Cd(Zn) in Cu₂ZnSiSTe₃ (No. 8) (1 in every 4 substituted) was studied in r2SCAN, where its unit-cell parameter a equals 8.217 Å, its cell length b equals 8.298 Å, its unit cell dimension c equals 7.015 Å, its average distance from the dopant site to its 4 nearest neighbors equals 2.748 Å and its change in cell volume per atom equals 1.428 %. Within r2SCAN, In(Zn) in PdCuZnAl (No. 99) (1 in every 8 substituted) is found to have a unit-cell parameter a of 3.023 Å, a unit cell dimension c of 5.972 Å, an average distance from the dopant site to its 14 nearest neighbors of 2.846 Å and a change in cell volume per atom of 1.928 %.